- W vacancy near the interface of amorphous HfO2 on monolayer WSe2, 3.2 Å into the monolayer WSe2 from interface 2, at a site bonded to 6 Se: HSE06+D3(BJ) (remark: one site in one model; the carrier is trapped on other atoms nearby; a broken-symmetry spin state; this method missed its lab check) vertical level above valence band of monolayer WSe2 (charge -1 to -2) 0.97 eV, relaxation energy after the vertical transition (charge -1 to -2) 0.24 eV, vertical level above valence band of monolayer WSe2 (charge -2 to -1) 0.56 eV, relaxation energy after the vertical transition (charge -2 to -1) 0.17 eV, mass-weighted displacement ΔQ between the charge states (-1/-2) 2.6 amu^½ Å